Calculated properties

Crystal	Case	Functional	Remark	Log10 of an upper bound on the high-pressure rate constant in s⁻¹ (200 °C)	Log10 of an upper bound on the high-pressure rate constant in s⁻¹ (300 °C)	Log10 of an upper bound on the high-pressure rate constant in s⁻¹ (400 °C)
gas-phase reaction GeMe3(NiPr2) → GeMe3 + NiPr2	-	a collision-limit estimate on PBE0-D3(BJ)	not checked against measurements	-11.5	-6.0	-2.2
gas-phase reaction [InCl2(NMe2)]2 → 2 InCl2(NMe2)	-	a collision-limit estimate on ωB97M-V//PBE0-D3(BJ)	not checked against measurements	-6.9	-2.2	1.1
gas-phase reaction Se(tBu)2 → Se(tBu) + tBu	-	a collision-limit estimate on ωB97M-V//PBE0-D3(BJ)	not checked against measurements	-4.9	-0.5	2.6
gas-phase reaction BiCl2(OtBu) → BiCl2 + OtBu	-	a collision-limit estimate on CCSD(T)//PBE0-D3(BJ)	not checked against measurements	-9.7	-4.6	-1.0
gas-phase reaction AuMe(NMe3) → AuMe + NMe3	-	a collision-limit estimate on r2SCAN-D4//PBE0-D3(BJ)	not checked against measurements	2.9	5.5	7.2
gas-phase reaction In(OH) → In + OH	-	a collision-limit estimate on r2SCAN-D4//PBE0-D3(BJ)	not checked against measurements; spin-orbit coupling is treated only roughly	-27.4	-20.0	-14.8
gas-phase reaction [GaF3]2 → 2 GaF3	-	a collision-limit estimate on ωB97M(2)//PBE0-D3(BJ)	not checked against measurements	-0.3	2.9	5.2
gas-phase reaction TaF2Cl3 → TaFCl3 + F	-	a collision-limit estimate on ωB97M-V//PBE0-D3(BJ)	not checked against measurements	-40.2	-30.0	-22.9
gas-phase reaction Pt(guan)2 → Pt(guan) + guan	guan: N,N'-diisopropyl-2-dimethylamidoguanidinato	a collision-limit estimate on ωB97M(2)//PBE0-D3(BJ)	not checked against measurements	-30.4	-21.2	-14.7
the gas-phase reaction NiCl2 → NiCl + Cl	-	a collision-limit estimate on CCSD(T)//PBE0-D3(BJ)	not checked against measurements; the program warned about an electronic state; a large T1 diagnostic	-24.4	-17.3	-12.3
the gas-phase reaction Si(NEtMe)4 → Si(NEtMe)3 + NEtMe	-	a collision-limit estimate on r2SCAN-D4//PBE0-D3(BJ)	not checked against measurements	-20.0	-12.8	-7.8
gas-phase reaction SEt2 → SEt + Et	-	a collision-limit estimate on r2SCAN-D4//PBE0-D3(BJ)	not checked against measurements	-10.1	-4.8	-1.1
gas-phase reaction Cu(NEt2) → Cu + NEt2	-	a collision-limit estimate on ωB97M-V//PBE0-D3(BJ)	not checked against measurements	-4.8	-1.1	1.5
gas-phase reaction Cu(nacnac)(SMe2) → Cu(nacnac) + Me2S	nacnac: N,N'-dimethyl-2,4-pentanediiminato	a collision-limit estimate on r2SCAN-D4//PBE0-D3(BJ)	not checked against measurements	5.6	7.8	9.3
gas-phase reaction [Al(NCO)3]2 → 2 Al(NCO)3	-	a collision-limit estimate on r2SCAN-D4//PBE0-D3(BJ)	not checked against measurements	-1.4	2.3	4.9
gas-phase reaction Mo(NtBu)2(NMe2)2 → Mo(NtBu)2(NMe2) + NMe2	-	a collision-limit estimate on ωB97M(2)//PBE0-D3(BJ)	not checked against measurements	-14.8	-8.6	-4.3
gas-phase reaction [Zn(OtBu)2]2 → 2 Zn(OtBu)2	-	a collision-limit estimate on ωB97M-V//PBE0-D3(BJ)	not checked against measurements	0.8	4.3	6.8
gas-phase reaction AlHF2 → AlHF + F	-	a collision-limit estimate on CCSD(T)//PBE0-D3(BJ)	not checked against measurements	-55.7	-43.0	-34.0
gas-phase reaction Ge(NCO)4 → Ge(NCO)3 + NCO	-	a collision-limit estimate on r2SCAN-D4//PBE0-D3(BJ)	not checked against measurements	-21.8	-14.5	-9.4
gas-phase reaction SiF(OMe)3 → SiF(OMe)2 + OMe	-	a collision-limit estimate on PBE0-D3(BJ)	not checked against measurements	-33.9	-24.5	-17.9
gas-phase reaction GeCl → Ge + Cl	-	a collision-limit estimate on CCSD(T)//PBE0-D3(BJ)	not checked against measurements	-27.2	-19.9	-14.7
the gas-phase reaction SiF3(OtBu) → SiF3 + OtBu	-	a collision-limit estimate on CCSD(T)//PBE0-D3(BJ)	not checked against measurements	-40.4	-29.9	-22.6
gas-phase reaction GeCl3(NHtBu) → GeCl3 + NHtBu	-	a collision-limit estimate on r2SCAN-D4//PBE0-D3(BJ)	not checked against measurements	-12.9	-7.2	-3.1
gas-phase reaction Ni(CO)3(N2) → Ni(CO)2(N2) + CO	-	a collision-limit estimate on ωB97M-V//PBE0-D3(BJ)	not checked against measurements; unsure, as CCSD(T) disagrees	7.7	9.5	10.8
gas-phase reaction ReCp(CO)2(N2) → ReCp(CO)(N2) + CO	-	a collision-limit estimate on ωB97M(2)//PBE0-D3(BJ)	not checked against measurements; a ground state's spin is unsure	-12.8	-7.4	-3.6
gas-phase reaction NbO(OEt)3 → NbO(OEt)2 + OEt	-	a collision-limit estimate on ωB97M-V//PBE0-D3(BJ)	not checked against measurements	-28.7	-20.2	-14.3
the gas-phase reaction Sn(vinyl)4 → Sn(vinyl)3 + vinyl	-	a collision-limit estimate on ωB97M(2)//PBE0-D3(BJ)	not checked against measurements	-16.9	-10.6	-6.2
gas-phase reaction ZrCl(NH2)3 → Zr(NH2)3 + Cl	-	a collision-limit estimate on r2SCAN-D4//PBE0-D3(BJ)	not checked against measurements	-39.3	-29.6	-22.7
gas-phase reaction Co(tfac)3 → Co(tfac)2 + tfac	tfac: trifluoroacetylacetonato	a collision-limit estimate on r2SCAN-D4//PBE0-D3(BJ)	not checked against measurements; the functionals disagree widely	-5.3	-0.3	3.2
gas-phase reaction SiF3(iPr-amd) → SiF3 + iPr-amd	iPr-amd: N,N'-diisopropylacetamidinato	a collision-limit estimate on ωB97M(2)//PBE0-D3(BJ)	not checked against measurements	-31.0	-22.0	-15.7
gas-phase reaction Hf(vinyl)4 → Hf(vinyl)3 + vinyl	-	a collision-limit estimate on CCSD(T)//PBE0-D3(BJ)	not checked against measurements	-19.7	-12.9	-8.2
gas-phase reaction ZrCl3(NC4H8) → ZrCl3 + NC4H8	NC4H8: pyrrolidino	a collision-limit estimate on ωB97M-V//PBE0-D3(BJ)	not checked against measurements	-21.6	-14.5	-9.5